According to r²SCAN+rVV10, Zn6Te5S (space group Cm) (remark: doubtful: it includes the strain energy of another functional's geometry) has an energy of mixing from ZnTe and ZnS in the R-3m structure of 15.13 meV/atom.
According to DFT (PBEsol), BaPt3Ag2 (space group P6/mmm) has a theoretical band gap of 0.00 eV.
At the DFT (PBEsol) level, Ga4S4TeSe (space group Imm2) (remark: doubtful) shows a hole mass (harmonic mean over directions) of 1.897 m_e.
At the HSE06 hybrid DFT level, Pd2Pt2Ge (space group Pm) shows a volume of 15.8 Å³ per atom.